First-principles data

With rev-vdW-DF2, we obtain for cyclo[CH(SiH₃)CHCHCHCH]* on Si-terminated Mo₃Si(110) a r(Si–C) within the adsorbate of 1.94 Å and a longest C–C bond in the adsorbed species of 1.54 Å.